Calculated properties

Task: estimate the r2SCAN+rVV10 result for a vertical heterostructure of one InSe monolayer on one polar α-In2Se3-type Al2Te3 monolayer (1×1 on 1×1 cells, the polar layer strained to fit, the polar layer's dipole away from InSe, which lies on its sixfold side) (remark: not checked against measurements).
Answer: ΔEC (InSe − polar layer) 0.465 eV and InSe CBM referenced to the vacuum level on the polar-layer side -2.689 eV

Task: estimate the HISS result for a stack of pseudomorphic Ge on Si(001) (interface 1) (remark: not checked against measurements).
Answer: conduction band offset (CBM of Si less that of Ge) -0.29 eV